ωB97M(2)//PBE0-D3(BJ) predicts that the gas-phase reaction Al(CH3)2Br → Al(CH3)2 + Br (remark: not checked against measurements) has an enthalpy of reaction at 298 K of 446.9 kJ mol⁻¹.